Computed values

Crystal; Space group; Case; Theory; Result
Zr2GeSb; R-3m; -; DFT-r2SCAN; ΔHf -0.81 eV/atom
InSn3; I4/mmm; -; DFT-r2SCAN; "color coordinate L* 94; a* (CIELAB colour) -2; color parameter b* -1; chroma in the CIE L*a*b* colour space 2"
Ho2RhGe2; C2/m; -; DFT-r2SCAN; "Re(ε) at 633 nm 3.6; imaginary part of the relative permittivity at 633 nm 16"
ZrAu3; Pmmn; -; DFT-r2SCAN; compression modulus 159 GPa
K4InBr4Cl; I4/m; -; r2SCAN+rVV10; electron m* (∥ c) 0.24 m0
YNi2Al; Pmma; -; DFT-r2SCAN; "electron occupation of the 4d subshell per yttrium atom 2.2; mean energy of the filled yttrium 4d states measured from the Fermi level -2.48 eV; electron occupation of the 3d subshell per nickel atom 8.9; mean energy of the filled nickel 3d states measured from the Fermi level -1.95 eV; electron occupation of the 3p subshell per aluminum atom 2.4; mean energy of the filled aluminum 3p states measured from the Fermi level -2.73 eV"
U2(C2O4)F6·2H2O; C2/c; -; r2SCAN+U; c-axis hole effective mass 27 m0
CaY2SnN; P4/mmm; Mössbauer hyperfine parameters of 119Sn; DFT-r2SCAN; "Sn Mössbauer isomer shift with respect to CaSnO3 or SnO2 1.63 mm/s; Mössbauer quadrupole splitting of tin -0.20 mm/s; electric field gradient Vzz at Sn 2.41 ×10²¹ V/m²; quadrupole asymmetry parameter for tin 0.00"
NaScCu2P2; P-3m1; -; DFT-r2SCAN; "Cu–P nearest-neighbor distance 2.25 angstrom; Sc–P nearest-neighbor distance 2.80 angstrom; Na–Cu nearest-neighbor distance 3.08 angstrom"
BaSrAg2Se2F2; P4mm; -; DFT-r2SCAN; "pressure coefficient of the band gap dE_g/dP 46.3 meV/GPa; calculated ∂Eg/∂(ln V) -2.54 eV; calculated aV (lowest direct gap) -2.54 eV; bulk modulus (K) 54.9 GPa"
SrCeAsP; R3m; -; r2SCAN+rVV10; average volume per atom 27.4 Å3/atom
Ba6Ga2I3Br; C2/m; -; r2SCAN+rVV10; "Br NQCC (absolute value) 27.3 MHz; frequency of the uppermost Br NQR line 13.7 MHz"
La2CuGe6; Amm2; -; DFT-r2SCAN; "electron occupation of the 4s subshell per germanium atom 1.4; mean energy of the filled germanium 4s states measured from the Fermi level -8.45 eV; electron occupation of the 4p subshell per germanium atom 2.7; mean energy of the filled germanium 4p states measured from the Fermi level -3.01 eV"
C13H17N3OS; P-1; -; r2SCAN+rVV10; "energy above the hull (EAH) 192 meV atom⁻¹; cohesive energy Ec 4.68 eV/atom; crystallographic density Dx 1.40 g/cm³"
La5Si2P2; Cmce; -; r2SCAN+rVV10; "slope of ln(magnetic moment) vs. ln(volume) 8.16; bulk modulus (K) 69.1 GPa"
VFeNiAl; F-43m; -; DFT-r2SCAN; average volume per atom 11.8 Å3/atom